amorphous In-Ga-Zn oxide (In:Ga:Zn = 2:3:1), Ga atom (bonded to 4 O; 2.55 Å from the defect) at interstitial H (charge +1; as a hydroxyl; nearest metals Ga at 2.4 Å, In at 2.5 Å, Ga at 2.5 Å, Ga at 2.8 Å and Ga at 3.0 Å) / r2SCAN (remark: not checked against measurements; a learned potential made the glass; includes a lasting rearrangement of the glass; without the cell's charged background, about 0.2 eV higher per unit of positive charge; with the core hole its sign may differ) / initial-state Ga 1s binding-energy shift (relative to its element's mean in the defect-free film) 0.13 eV / initial-state Ga 1s binding-energy shift (relative to the same atom without the defect) 0.06 eV
amorphous In-Ga-Zn-O (In:Ga:Zn = 1:3:2), Ga atom (bonded to 4 O; 2.67 Å from the defect) at interstitial H (charge -1; as a hydroxyl; nearest metals Ga at 2.4 Å, Ga at 2.7 Å, Ga at 2.7 Å, Zn at 2.7 Å and Zn at 2.7 Å) / r2SCAN (remark: not checked against measurements; a learned potential made the glass; metals trap two of the electrons, and in HSE06 such forms are almost never as stable as charge +1; includes a lasting rearrangement of the glass; without the cell's charged background, about 0.2 eV higher per unit of positive charge; with the core hole its sign may differ) / initial-state Ga 1s binding-energy shift (relative to its element's mean in the defect-free film) 0.26 eV / initial-state Ga 1s binding-energy shift (relative to the same atom without the defect) 0.07 eV
amorphous gallium-zinc oxide (5:1 Ga:Zn), Ga atom (bonded to 4 O; 3.87 Å from the defect) at an O vacancy (charge +2; the missing O was bonded to 3 Ga; nearest metals Ga at 2.2 Å, Ga at 2.4 Å, Ga at 2.5 Å, Ga at 2.5 Å and Ga at 2.8 Å) / r2SCAN (remark: not checked against measurements; a learned potential made the glass; includes a lasting rearrangement of the glass; without the cell's charged background, about 0.2 eV higher per unit of positive charge; with the core hole its sign may differ) / initial-state Ga 1s binding-energy shift (relative to its element's mean in the defect-free film) -0.17 eV / initial-state Ga 1s binding-energy shift (relative to the same atom without the defect) -0.02 eV
amorphous indium-gallium oxide (1:5 In:Ga), Ga atom (bonded to 4 O; 3.16 Å from the defect) at an O vacancy (charge 0; the missing O was bonded to 2 In and 2 Ga; nearest metals Ga at 1.0 Å, Ga at 2.2 Å, In at 2.2 Å, In at 2.8 Å and Ga at 3.2 Å) / r2SCAN (remark: not checked against measurements; a learned potential made the glass; with the core hole its sign may differ) / initial-state Ga 1s binding-energy shift (relative to its element's mean in the defect-free film) 0.09 eV / initial-state Ga 1s binding-energy shift (relative to the same atom without the defect) 0.02 eV
amorphous In-Ga oxide (In:Ga = 1:1), Ga atom (bonded to 4 O; 3.77 Å from the defect) at an O vacancy (charge 0; the missing O was bonded to 1 In and 2 Ga; nearest metals In at 1.3 Å, Ga at 1.6 Å, In at 3.5 Å, Ga at 3.5 Å and Ga at 3.5 Å) / r2SCAN (remark: not checked against measurements; a learned potential made the glass; includes a lasting rearrangement of the glass; with the core hole its sign may differ) / initial-state Ga 1s binding-energy shift (relative to its element's mean in the defect-free film) -0.16 eV / initial-state Ga 1s binding-energy shift (relative to the same atom without the defect) -0.05 eV
amorphous In-Ga-Zn oxide (In:Ga:Zn = 1:4:1), Ga atom (bonded to 4 O; 2.69 Å from the defect) at an O vacancy holding two H (charge +2; as one H on metal and a hydroxyl; the missing O was bonded to 3 Ga and 1 Zn; nearest metals Ga at 1.8 Å, Ga at 2.0 Å, Ga at 2.4 Å, Zn at 2.7 Å and Ga at 3.5 Å) / r2SCAN (remark: not checked against measurements; a learned potential made the glass; without the cell's charged background, about 0.2 eV higher per unit of positive charge; with the core hole its sign may differ) / initial-state Ga 1s binding-energy shift (relative to its element's mean in the defect-free film) -0.21 eV / initial-state Ga 1s binding-energy shift (relative to the same atom without the defect) 0.29 eV
non-crystalline Ga2O3, Ga atom (bonded to 4 O; 3.20 Å from the defect) at interstitial H (charge -1; as a hydroxyl; nearest metals Ga at 2.5 Å, Ga at 2.5 Å, Ga at 2.7 Å, Ga at 3.2 Å and Ga at 3.2 Å) / r2SCAN (remark: not checked against measurements; a learned potential made the glass; metals trap two of the electrons; without the cell's charged background, about 0.2 eV higher per unit of positive charge; with the core hole its sign may differ) / initial-state Ga 1s binding-energy shift (relative to its element's mean in the defect-free film) -0.12 eV / initial-state Ga 1s binding-energy shift (relative to the same atom without the defect) -0.04 eV
amorphous gallium-zinc oxide (2:1 Ga:Zn), Ga atom (bonded to 4 O; 3.91 Å from the defect) at interstitial H (charge -1; as a hydroxyl; nearest metals Ga at 2.5 Å, Ga at 2.7 Å, Ga at 3.1 Å, Ga at 3.3 Å and Ga at 3.3 Å) / r2SCAN (remark: not checked against measurements; a learned potential made the glass; metals trap two of the electrons; includes a lasting rearrangement of the glass; without the cell's charged background, about 0.2 eV higher per unit of positive charge; with the core hole its sign may differ) / initial-state Ga 1s binding-energy shift (relative to its element's mean in the defect-free film) -0.15 eV / initial-state Ga 1s binding-energy shift (relative to the same atom without the defect) 0.03 eV
amorphous gallium-zinc oxide (1:1 Ga:Zn), Ga atom (bonded to 4 O; 2.50 Å from the defect) at an O vacancy (charge +2; the missing O was bonded to 2 Ga and 1 Zn; nearest metals Zn at 2.1 Å, Ga at 2.1 Å, Ga at 2.5 Å, Ga at 3.1 Å and Ga at 3.7 Å) / r2SCAN (remark: not checked against measurements; a learned potential made the glass; includes a lasting rearrangement of the glass; without the cell's charged background, about 0.2 eV higher per unit of positive charge; with the core hole its sign may differ) / initial-state Ga 1s binding-energy shift (relative to its element's mean in the defect-free film) 0.45 eV / initial-state Ga 1s binding-energy shift (relative to the same atom without the defect) 0.12 eV
amorphous In-Ga-Zn oxide (In:Ga:Zn = 10:1:1), Ga atom (bonded to 4 O; to 5 O without the defect; 3.02 Å from the defect) at interstitial H (charge -1; as H on metal; nearest metals In at 1.7 Å, Zn at 2.2 Å, Ga at 3.0 Å, In at 3.1 Å and In at 3.5 Å) / r2SCAN (remark: not checked against measurements; a learned potential made the glass; usually not the lowest form at this charge; includes a lasting rearrangement of the glass; without the cell's charged background, about 0.2 eV higher per unit of positive charge; with the core hole its sign may differ) / initial-state Ga 1s binding-energy shift (relative to its element's mean in the defect-free film) -0.34 eV / initial-state Ga 1s binding-energy shift (relative to the same atom without the defect) 0.03 eV
amorphous In-Ga-Zn-O (In:Ga:Zn = 2:1:2), Ga atom (bonded to 4 O; 3.41 Å from the defect) at interstitial H (charge -1; as H on metal; nearest metals Zn at 1.6 Å, In at 1.9 Å, Ga at 3.4 Å, Zn at 3.5 Å and Zn at 3.5 Å) / r2SCAN (remark: not checked against measurements; a learned potential made the glass; usually not the lowest form at this charge; without the cell's charged background, about 0.2 eV higher per unit of positive charge; with the core hole its sign may differ) / initial-state Ga 1s binding-energy shift (relative to its element's mean in the defect-free film) -0.07 eV / initial-state Ga 1s binding-energy shift (relative to the same atom without the defect) 0.02 eV
amorphous indium-gallium oxide (1:2 In:Ga), Ga atom (bonded to 4 O; to 5 O without the defect; 3.98 Å from the defect) at an O vacancy (charge 0; the missing O was bonded to 1 In and 2 Ga; nearest metals Ga at 1.7 Å, In at 1.8 Å, Ga at 2.4 Å, Ga at 3.4 Å and Ga at 3.4 Å) / r2SCAN (remark: not checked against measurements; a learned potential made the glass; it may ionize in a larger cell; with the core hole its sign may differ) / initial-state Ga 1s binding-energy shift (relative to its element's mean in the defect-free film) 0.11 eV / initial-state Ga 1s binding-energy shift (relative to the same atom without the defect) 0.16 eV
amorphous In-Ga-Zn-O (In:Ga:Zn = 5:1:3), Ga atom (bonded to 4 O; 3.00 Å from the defect) at an O vacancy holding one H (charge -1; as H on metal; the missing O was bonded to 4 In; nearest metals In at 1.7 Å, In at 1.8 Å, In at 2.2 Å, In at 2.4 Å and Zn at 3.2 Å) / r2SCAN (remark: not checked against measurements; a learned potential made the glass; it may ionize in a larger cell; metals trap two of the electrons, and in HSE06 such forms are almost never as stable as charge +1; without the cell's charged background, about 0.2 eV higher per unit of positive charge; with the core hole its sign may differ) / initial-state Ga 1s binding-energy shift (relative to its element's mean in the defect-free film) -0.45 eV / initial-state Ga 1s binding-energy shift (relative to the same atom without the defect) 0.08 eV
amorphous In-Ga-Zn-O (In:Ga:Zn = 3:1:1), Ga atom (bonded to 4 O; 3.51 Å from the defect) at interstitial H (charge -1; as H on metal; nearest metals In at 1.8 Å, In at 1.9 Å, In at 3.1 Å, In at 3.3 Å and Ga at 3.4 Å) / r2SCAN (remark: not checked against measurements; a learned potential made the glass; usually not the lowest form at this charge; without the cell's charged background, about 0.2 eV higher per unit of positive charge; with the core hole its sign may differ) / initial-state Ga 1s binding-energy shift (relative to its element's mean in the defect-free film) 0.14 eV / initial-state Ga 1s binding-energy shift (relative to the same atom without the defect) -0.03 eV
amorphous InGaZnO4 (cooled at 3 K/ps), Ga atom (bonded to 4 O; 1.95 Å from the defect) at an O vacancy with one H 4.4 Å away (charge +1; as H on metal; the missing O was bonded to 2 Ga and 1 Zn; the metals nearest to the vacant site are Ga at 1.8 Å, Ga at 2.0 Å, Zn at 2.7 Å, Zn at 2.9 Å and Zn at 3.2 Å) / r2SCAN (remark: not checked against measurements; a learned potential made the glass; without the cell's charged background, about 0.2 eV higher per unit of positive charge; with the core hole its sign may differ) / initial-state Ga 1s binding-energy shift (relative to its element's mean in the defect-free film) 0.28 eV / initial-state Ga 1s binding-energy shift (relative to the same atom without the defect) 0.11 eV
amorphous In-Ga-Zn oxide (In:Ga:Zn = 3:2:1), Ga atom (bonded to 4 O; 2.99 Å from the defect) at interstitial H (charge -1; as H on metal; nearest metals Zn at 1.7 Å, In at 2.0 Å, Ga at 3.0 Å, In at 3.3 Å and Zn at 3.4 Å) / r2SCAN (remark: not checked against measurements; a learned potential made the glass; usually not the lowest form at this charge; includes a lasting rearrangement of the glass; without the cell's charged background, about 0.2 eV higher per unit of positive charge; with the core hole its sign may differ) / initial-state Ga 1s binding-energy shift (relative to its element's mean in the defect-free film) 0.33 eV / initial-state Ga 1s binding-energy shift (relative to the same atom without the defect) -0.01 eV
amorphous In-Ga-Zn-O (In:Ga:Zn = 2:1:3), Ga atom (bonded to 4 O; 3.39 Å from the defect) at interstitial H (charge +1; as a hydroxyl; nearest metals Zn at 2.4 Å, In at 2.7 Å, In at 2.7 Å, Zn at 2.9 Å and Zn at 3.0 Å) / r2SCAN (remark: not checked against measurements; a learned potential made the glass; without the cell's charged background, about 0.2 eV higher per unit of positive charge; with the core hole its sign may differ) / initial-state Ga 1s binding-energy shift (relative to its element's mean in the defect-free film) 0.08 eV / initial-state Ga 1s binding-energy shift (relative to the same atom without the defect) 0.08 eV
amorphous In-Ga-Zn oxide (In:Ga:Zn = 1:2:1), Ga atom (bonded to 5 O and 1 H; to 4 O without the defect; 1.81 Å from the defect) at interstitial H (charge -1; as H on metal; nearest metals Zn at 1.6 Å, Ga at 1.8 Å, Ga at 2.6 Å, Ga at 3.2 Å and In at 3.2 Å) / r2SCAN (remark: not checked against measurements; a learned potential made the glass; usually not the lowest form at this charge; includes a lasting rearrangement of the glass; without the cell's charged background, about 0.2 eV higher per unit of positive charge; with the core hole its sign may differ) / initial-state Ga 1s binding-energy shift (relative to its element's mean in the defect-free film) -0.17 eV / initial-state Ga 1s binding-energy shift (relative to the same atom without the defect) -0.28 eV
amorphous gallium-zinc oxide (1:5 Ga:Zn), Ga atom (bonded to 4 O; 3.16 Å from the defect) at an O vacancy (charge 0; the missing O was bonded to 1 Ga and 3 Zn; nearest metals Zn at 1.6 Å, Ga at 1.6 Å, Zn at 2.4 Å, Zn at 2.4 Å and Ga at 3.2 Å) / r2SCAN (remark: not checked against measurements; a learned potential made the glass; with the core hole its sign may differ) / initial-state Ga 1s binding-energy shift (relative to its element's mean in the defect-free film) -0.05 eV / initial-state Ga 1s binding-energy shift (relative to the same atom without the defect) 0.02 eV